Computed values

When an ordered monolayer of the alkyne C6H10 (R-C≡CH → RCC* + ½ H2, R = butyl) on pristine Pt(111) (3.75 molecules per square nanometre, with 1 in the computational cell) is calculated with rev-vdW-DF2 (remark: this kind of calculation missed its lab check; such tilts were far too large), the tilt angle of the tails relative to the surface normal is 58 °. We ran rev-vdW-DF2 on an ordered monolayer of the alcohol C18H38O (R-OH → RO* + ½ H2, R = octadecyl) on bare Cu(100) (3.94 molecules per nm², 1 per cell) (remark: this kind of calculation missed its lab check; such tilts were far too large) and found that its tilt angle of the tails relative to the surface normal is 47 °.